Simulation summary

[HSE06] hafnium zirconium oxide HfZrO₄ in Pc, Ga-H pair (Ga_Hf–Hᵢ), an ordered alloy, in its lowest form at each charge (remark: not checked against measurements): ΔE^f (q = -2, E_F = E_v, hydrostatic, ΔV/V_0 = -1.5%) = 62 meV, ΔE^f (q = -2, E_F = E_v, hydrostatic, ΔV/V_0 = +1.5%) = -63 meV, change in defect formation energy at -2% biaxial strain in the (001) plane for charge state -2, with the Fermi level at the VBM = 20 meV, change in defect formation energy at +2% biaxial strain in the (001) plane for charge state -2, with the Fermi level at the VBM = -146 meV, strain-induced shift in formation energy for charge state q = -2 with E_F at the valence band maximum, uniaxial stress along [100], ε = -1% = -38 meV, strain-induced shift in formation energy for charge state q = -2 with E_F at the valence band maximum, uniaxial stress along [100], ε = +1% = 22 meV
[HSE06] hafnon (HfSiO₄), N-Ti pair (N_O–Ti_Hf), in its lowest form at each charge (remark: not checked against measurements): ΔE^f (q = +1, E_F = E_v, hydrostatic, ΔV/V_0 = -1.5%) = -78 meV, ΔE^f (q = +1, E_F = E_v, hydrostatic, ΔV/V_0 = +1.5%) = 52 meV, change in defect formation energy at -2% biaxial strain in the (001) plane for charge state +1, with the Fermi level at the VBM = -302 meV, change in defect formation energy at +2% biaxial strain in the (001) plane for charge state +1, with the Fermi level at the VBM = 146 meV, ΔE_form (-1% strain, uniaxial stress ∥ [100], q = +1, E_F at VBM, most stable orientation) = -80 meV, ΔE_form (+1% strain, uniaxial stress ∥ [100], q = +1, E_F at VBM, most stable orientation) = 33 meV
[HSE06] zinc-blende ZnS in F-43m, vacancy of S next to a vacancy of Zn, in its lowest form at each charge (remark: not checked against measurements): hydrostatic strain-induced shift in formation energy for charge state q = 0 at ΔV/V = -1.5% = 24 meV, hydrostatic strain-induced shift in formation energy for charge state q = 0 at ΔV/V = +1.5% = -42 meV, change in defect formation energy at -2% biaxial strain in the (001) plane, most favorable orientation, charge state 0 = -6 meV, change in defect formation energy at +2% biaxial strain in the (001) plane, most favorable orientation, charge state 0 = -74 meV, change in defect formation energy at -1% strain under uniaxial stress along [110] for charge state 0, most favorable orientation = -3 meV, change in defect formation energy at +1% strain under uniaxial stress along [110] for charge state 0, most favorable orientation = -23 meV
[HSE06] 2H-AlN, Be-Li pair (Be_Al–Li_Al), in its lowest form at each charge (remark: the pair may not be bound; not checked against measurements): ΔE^f (q = -2, E_F = E_v, hydrostatic, ΔV/V_0 = -1.5%) = -4 meV, ΔE^f (q = -2, E_F = E_v, hydrostatic, ΔV/V_0 = +1.5%) = -10 meV, change in defect formation energy at -2% biaxial strain in the (001) plane for charge state -2, with the Fermi level at the VBM = 332 meV, change in defect formation energy at +2% biaxial strain in the (001) plane for charge state -2, with the Fermi level at the VBM = -475 meV, ΔE_form (-1% strain, uniaxial stress ∥ [100], q = -2, E_F at VBM, most stable orientation) = 67 meV, ΔE_form (+1% strain, uniaxial stress ∥ [100], q = -2, E_F at VBM, most stable orientation) = -88 meV
[HSE06] bixbyite In₂O₃, Hf-N pair (Hf_In–N_O), in its lowest form at each charge (remark: the pair may not be bound; the supercell may bias an open shell's anisotropy; not checked against measurements): ΔE^f (q = +1, E_F = E_v, hydrostatic, ΔV/V_0 = -1.5%) = 25 meV, ΔE^f (q = +1, E_F = E_v, hydrostatic, ΔV/V_0 = +1.5%) = -24 meV, ΔE_form (+1% strain, uniaxial stress ∥ [110], q = +1, E_F at VBM, most stable orientation) = -24 meV
[HSE06] α-Al₂O₃, Hf-H pair (Hf_Al–Hᵢ), in its lowest form at each charge (remark: the pair may not be bound; not checked against measurements): ΔE^f (q = +2, E_F = E_v, hydrostatic, ΔV/V_0 = -1.5%) = 401 meV, ΔE^f (q = +2, E_F = E_v, hydrostatic, ΔV/V_0 = +1.5%) = -396 meV, change in defect formation energy at -2% biaxial strain in the (001) plane for charge state +2, with the Fermi level at the VBM = 727 meV, change in defect formation energy at +2% biaxial strain in the (001) plane for charge state +2, with the Fermi level at the VBM = -292 meV, ΔE_form (-1% strain, uniaxial stress ∥ [100], q = +2, E_F at VBM, most stable orientation) = 84 meV, ΔE_form (+1% strain, uniaxial stress ∥ [100], q = +2, E_F at VBM, most stable orientation) = -75 meV
[HSE06] alpha-quartz SiO₂ in P3₂21, Ge-O pair (Ge_Si–Oᵢ), in its lowest form at each charge (remark: not checked against measurements): ΔE^f (q = -2, E_F = E_v, hydrostatic, ΔV/V_0 = -1.5%) = 113 meV, ΔE^f (q = -2, E_F = E_v, hydrostatic, ΔV/V_0 = +1.5%) = -114 meV, change in defect formation energy at -2% biaxial strain in the (001) plane for charge state -2, with the Fermi level at the VBM = 403 meV, change in defect formation energy at +2% biaxial strain in the (001) plane for charge state -2, with the Fermi level at the VBM = -418 meV, ΔE_form (-1% strain, uniaxial stress ∥ [100], q = -2, E_F at VBM, most stable orientation) = 83 meV, ΔE_form (+1% strain, uniaxial stress ∥ [100], q = -2, E_F at VBM, most stable orientation) = -132 meV
[HSE06] 4H-SiC, As-N pair (As_Si–N_C), in its lowest form at each charge (remark: not checked against measurements): hydrostatic strain-induced shift in formation energy for charge state q = 0 at ΔV/V = -1.5% = 114 meV, hydrostatic strain-induced shift in formation energy for charge state q = 0 at ΔV/V = +1.5% = -113 meV, formation energy at -2% (001) biaxial strain relative to the unstrained crystal, q = 0 = 346 meV, formation energy at +2% (001) biaxial strain relative to the unstrained crystal, q = 0 = -418 meV, change in defect formation energy at -1% strain under uniaxial stress along [100] for charge state 0, most favorable orientation = -28 meV, change in defect formation energy at +1% strain under uniaxial stress along [100] for charge state 0, most favorable orientation = -140 meV